Calculated properties

Task: estimate the r2SCAN result for ZnPdRuSr2 [Imm2, orthorhombic].
Answer: crystal density 6.413 g/cm³, nearest-neighbor distance averaged over all atoms 2.802 Å, lattice parameter along the a axis 4.321 Å, b-axis lattice constant 9.359 Å, lattice parameter c 5.739 Å and ⟨d_NN⟩ (Sr site, 15-fold coordination) 3.441 Å

Task: estimate the PBEsol result for SnCoIrCr [F-43m, cubic].
Answer: net magnetic moment μ 1.00 Bohr magnetons per atom

Task: estimate the PET-MAD-S 1.6 (machine-learned potential) result for ordered CdGe0.5Si0.5As2 [I-42m, tetragonal].
Answer: mean atomic volume 24.8 Å³ per atom

Q: What does HISS+SOC give for InGe2Te3 [Immm, orthorhombic] (biaxially strained by -1.5% in the (001) plane)?
A: The computed E_g is 0.00 eV.

Task: estimate the rev-vdW-DF2 result for ordered Zr0.25Ti0.75Se3 [Cm, monoclinic] (uniaxial strain ε = +0.5% along [100]).
Answer: mean atomic volume 21.9 Å³ per atom

Task: estimate the r2SCAN result for Ag3AsSe4 [P-43m, cubic] (remark: doubtful).
Answer: N(E) within ~0.2 eV of E_F 0.368 states/eV per atom

Q: What does HSE06 give for calcium thioaluminate [I422, tetragonal] (uniaxial strain ε = -0.8% along [100])?
A: The conduction-band effective mass is 0.45 m_e.

Task: estimate the MACE-MPA-0 (machine-learned potential) result for Al2Ni3LiHf2 [P3m1, trigonal].
Answer: elastic stiffness coefficient c44 54.53 GPa, Poisson's ratio (Voigt–Reuss–Hill average) 0.287, polycrystalline P-wave velocity 4.944 km/s, shear sound speed (polycrystalline) 2.700 km/s and Debye temperature (elastic) 365.8 K

Task: estimate the SG4 result for AgCaTe2 [P4/mmm, tetragonal].
Answer: R(589 nm) 22.71 %, refractive index at 589 nm 2.289, 589 nm extinction coefficient 1.014, refractive index at 193 nm 1.514 and 193 nm extinction coefficient 2.031

Task: estimate the SevenNet-0 (machine-learned potential) result for Ga7P5Sb2 [R3m].
Answer: shear modulus (VRH average) 23.22 GPa, Young's modulus (Voigt–Reuss–Hill average) 61.79 GPa, elastic stiffness coefficient c11 93.00 GPa, elastic stiffness coefficient c12 44.46 GPa, elastic stiffness coefficient c13 41.09 GPa and elastic stiffness coefficient c33 107.5 GPa

Q: What does MGGAC give for CoGa2Al6 [P-62m]?
A: The N(E) within ~0.2 eV of E_F is 0.289 states/eV per atom.

Task: estimate the r2SCAN result for V2Ta [Cmmm, orthorhombic].
Answer: longest Ta bond length in the first coordination shell 3.115 Å

Q: What does SOGGA give for AuLa3N3 [P4/mmm, tetragonal]?
A: The N(E) within ~0.2 eV of E_F is 0.262 states/eV per atom.

Q: What does r2SCAN give for BiCo2SbO6 [R-3, rhombohedral]?
A: The net magnetic moment μ is 0.60 Bohr magnetons per atom.

Task: estimate the PBEsol result for lanthanum orthoarsenate [I41/amd, tetragonal] (biaxially strained by -2% in the (001) plane).
Answer: mean in-plane stress σ_∥ (positive = tensile) -4.012 GPa

Task: estimate the vdW-DF3-opt2 result for ordered Ti2In0.5Ga0.5C [R-3m, rhombohedral].
Answer: computed E_g 0.00 eV